{"formula": "AsCLa3", "sg": "Cmcm, No. 63", "xc": "r2SCAN+rVV10", "avg. Bader vol. (La) [Å^3]": 25.0, "avg. Bader vol. (C) [Å^3]": 19.4, "avg. Bader vol. (As) [Å^3]": 32.5}
{"formula": "Ca6MgZn5", "sg": "Cmmm, No. 65", "xc": "DFT-r2SCAN", "avg. Bader vol. (Ca) [Å^3]": 15.9, "avg. Bader vol. (Mg) [Å^3]": 29.1, "avg. Bader vol. (Zn) [Å^3]": 36.1}
{"formula": "O12Os2Y5", "sg": "C2/m, No. 12", "xc": "DFT-r2SCAN", "avg. Bader vol. (Y) [Å^3]": 12.5, "avg. Bader vol. (Os) [Å^3]": 10.7, "avg. Bader vol. (O) [Å^3]": 13.7}
{"formula": "O8Si2UY", "sg": "I-4m2, No. 119", "xc": "r2SCAN+U", "avg. Bader vol. (Y) [Å^3]": 11.5, "avg. Bader vol. (U) [Å^3]": 14.4, "avg. Bader vol. (Si) [Å^3]": 2.8, "avg. Bader vol. (O) [Å^3]": 14.3}
{"formula": "Sc7Ir2S2", "sg": "Imm2", "xc": "DFT-r2SCAN", "avg. Bader vol. (Sc) [Å^3]": 12.7, "avg. Bader vol. (Ir) [Å^3]": 36.0, "avg. Bader vol. (S) [Å^3]": 26.1}
{"formula": "Ba2CaPt4Sn3", "sg": "P-4m2, No. 115", "xc": "DFT-r2SCAN", "avg. Bader vol. (Ba) [Å^3]": 26.3, "avg. Bader vol. (Ca) [Å^3]": 13.6, "avg. Bader vol. (Pt) [Å^3]": 28.8, "avg. Bader vol. (Sn) [Å^3]": 22.7}
{"formula": "NiCu5Ga2", "sg": "P4/mmm", "xc": "DFT-r2SCAN", "avg. Bader vol. (Ni) [Å^3]": 12.0, "avg. Bader vol. (Cu) [Å^3]": 11.7, "avg. Bader vol. (Ga) [Å^3]": 12.4}
{"formula": "AlBO4Sr", "sg": "Pccn, No. 56", "xc": "DFT-r2SCAN", "avg. Bader vol. (Sr) [Å^3]": 17.7, "avg. Bader vol. (Al) [Å^3]": 3.6, "avg. Bader vol. (B) [Å^3]": 1.5, "avg. Bader vol. (O) [Å^3]": 17.0}
{"formula": "Sc2Ir2Zn", "sg": "Immm", "xc": "DFT-r2SCAN", "avg. Bader vol. (Sc) [Å^3]": 10.7, "avg. Bader vol. (Ir) [Å^3]": 25.8, "avg. Bader vol. (Zn) [Å^3]": 14.5}
{"formula": "LaPtCu4", "sg": "F-43m", "xc": "DFT-r2SCAN", "avg. Bader vol. (La) [Å^3]": 18.3, "avg. Bader vol. (Pt) [Å^3]": 22.1, "avg. Bader vol. (Cu) [Å^3]": 12.9}
{"formula": "BrClHPu", "sg": "R3m, No. 160", "xc": "r2SCAN+rVV10", "avg. Bader vol. (Pu) [Å^3]": 19.1, "avg. Bader vol. (H) [Å^3]": 7.1, "avg. Bader vol. (Br) [Å^3]": 33.3, "avg. Bader vol. (Cl) [Å^3]": 29.0}
{"formula": "LaPt4Sr", "sg": "F-43m, No. 216", "xc": "DFT-r2SCAN", "avg. Bader vol. (Sr) [Å^3]": 16.2, "avg. Bader vol. (La) [Å^3]": 20.1, "avg. Bader vol. (Pt) [Å^3]": 20.8}